## Ag2GeS2Se (Cmc21, #36)
WC results
mean electron mass: 0.09 m_e

## BaAgSn intermetallic (P213, #198), (001) slab, 7.3 Å slab
PBEsol results
mean distance to the nearest neighbour: 2.872 Å
distance between the film's outermost nuclei: 5.574 Å
shortest distance between two atoms: 2.701 Å

## barium scandium ruthenium oxide (Ba3ScRu2O9) (P-3m1, #164), La_Ba defect (site 1 of 2), 1 of 6 replaced
PBEsol results
substitution energy: -1.3 eV

## Ag2SbF8 (C2/m, #12)
BEEF-vdW results
remark: doubtful: it includes the strain energy of another functional's geometry
energy of formation: -1.8 eV/atom

## ZrTi3Pt4Pd8 intermetallic (I4/mmm, #139)
HISS results
energy of mixing from ZrPtPd2 and TiPtPd2 in the P4/mmm structure: 4.202 meV/atom

## Sr2RhGa (R3m), (11-20) surface, 8.6 Å film
r²SCAN+D3(BJ) results
surface energy: 0.8 J/m2

## (100)-oriented ZnAgPS4 surface (I-4, #82), 11.3 Å slab
GAM results
calculated band gap: 2.7 eV
experimental value: bulk ZnAgPS4 (phase not stated): band gap 2.76 eV

## Cu4FeSe3S (Cm, #8)
r2SCAN results
density of states within about 0.4 eV of the Fermi level: 0.352 states/eV per atom
spin polarisation near the Fermi level: 56.65 %
largest spin moment on one atom: 3.314 μB
energy of mixing from FeCu4S4 and FeCu4Se4 in the I-42m structure: 0.869 meV/atom

## yttrium tantalum iridium antimonide (YTaIr2Sb2) (Pmn21, #31)
PET-OMAD-S+D3(BJ) (machine-learned potential) results
remark: without LO-TO splitting
top optical phonon: 235 cm-1

## CaLa2Si2 (P4/mbm), Zn substituting for Si, 1 in 12
PBEsol results
density of states within about 0.4 eV of the Fermi level: 0.669 states/eV per atom

## IrRh2 intermetallic, slab model of the (001) surface, about 11 Å thick, with platinum in place of the outermost iridium
HSE06 results
work function: 5.5 eV

## SrCsCO3F (Amm2, #38), Na_Sr defect, 1 of 4 replaced
r2SCAN results
lattice constant a: 4.908 Å
lattice constant b: 5.405 Å
lattice constant c: 9.362 Å
mean distance from the doped site to its 8 nearest neighbours: 2.703 Å
change in volume per atom: 0.481 %